{"formula": "R-3m SnSb2Te4(0001) on R-3c InF3(01-12)", "xc": "r2SCAN+rVV10", "ideal work of separation (W_sep) [J/m^2]": 0.111, "minimum atom–atom distance between film and substrate [angstrom]": 2.75, "dipole potential step across the interface [eV]": -0.183}
{"formula": "cubic CsH(100)/cubic Ge(100) interface", "xc": "r2SCAN+rVV10", "ideal work of separation (W_sep) [J/m^2]": 0.624, "minimum atom–atom distance between film and substrate [angstrom]": 1.58, "dipole potential step across the interface [eV]": -1.58}
{"formula": "Ag(111) on paratellurite-type TeO2(101)", "xc": "r2SCAN+rVV10", "remark": "this method failed a lab check: a work of adhesion's change between two substrates", "separation work [J/m^2]": 0.590, "interfacial work of adhesion (bounded above by 2γ of the metal) [J/m^2]": 0.589, "contact angle [deg]": 122}
{"formula": "Pm-3m FeCo(110) on Cmcm BaZnOS(011)", "xc": "r2SCAN+rVV10 with HSE06 band edges", "remark": "this method failed a lab check: a barrier's change between two metals on one substrate", "Schottky barrier to the conduction band [eV]": 1.92, "Schottky barrier to the valence band [eV]": 1.46}
{"formula": "SiO2–Al3Nb interface", "xc": "r2SCAN with HSE06 band edges", "remark": "a learned potential made the glass; doubtful", "Schottky barrier to the valence band [eV]": 5.37}
{"formula": "cubic CaS(100)/tetragonal Sr3Ti2O7(001) interface", "xc": "r2SCAN+rVV10", "ideal work of separation (W_sep) [J/m^2]": 1.41, "minimum atom–atom distance between film and substrate [angstrom]": 2.45, "dipole potential step across the interface [eV]": 2.05}
{"formula": "rhombohedral Ga3PO7(11-20)/cubic SiC2N4(100) interface", "xc": "r2SCAN+rVV10", "minimum atom–atom distance between film and substrate [angstrom]": 1.61}
{"formula": "rhombohedral RbLaO2(10-14)/orthorhombic Bi2S3(100) interface", "xc": "r2SCAN+rVV10 with HSE06 band edges", "ΔEv (RbLaO2 relative to Bi2S3) [eV]": -0.300, "ΔEc (RbLaO2 relative to Bi2S3) [eV]": 2.82}
{"formula": "P-31m CdAs2O6(10-10) on Fm-3m Rb2PbCl6(100)", "xc": "r2SCAN+rVV10 with HSE06 band edges", "ΔEv (CdAs2O6 relative to Rb2PbCl6) [eV]": -3.02, "ΔEc (CdAs2O6 relative to Rb2PbCl6) [eV]": -1.07}
{"formula": "orthorhombic Sr2PdO3(001)/triclinic Nb2Se9(010) interface", "xc": "r2SCAN+rVV10", "ideal work of separation (W_sep) [J/m^2]": 0.738, "minimum atom–atom distance between film and substrate [angstrom]": 1.87, "dipole potential step across the interface [eV]": -2.83}
{"formula": "I4/mmm In(001) on Pm-3m TiTc(100), fit 2", "xc": "r2SCAN+rVV10", "ideal work of separation (W_sep) [J/m^2]": 3.55, "minimum atom–atom distance between film and substrate [angstrom]": 2.81, "Φ(In) − Φ(TiTc) [eV]": -0.218}
{"formula": "orthorhombic GeAsSe(001)/tetragonal Zr3GeO8(001) interface", "xc": "r2SCAN+rVV10 with HSE06 band edges", "ΔEv (GeAsSe relative to Zr3GeO8) [eV]": 1.97, "ΔEc (GeAsSe relative to Zr3GeO8) [eV]": -1.47}